First-principles data

praseodymium titanium aluminum oxide Pr2TiAlO6 (R-3), -0.5% strain applied along the [0001] axis
functional: PBE
maximum atom-resolved spin moment: 2.126 μB

vanadium tin oxide VSnO4 (Pnc2)
functional: r²SCAN
maximum atom-resolved spin moment: 1.033 μB

vanadium rhodium germanide VRhGe (P2_1/m)
functional: PBE
maximum atom-resolved spin moment: 1.430 μB

iron platinum germanide FePtGe2 (P2_1), (001) biaxial strain, ε_∥ = +2.4%, ε_⊥ = 0
functional: PBE
maximum atom-resolved spin moment: 1.843 μB
strain energy per atom: 13.00 meV atom⁻¹
mean biaxial stress (tension positive): 5.415 GPa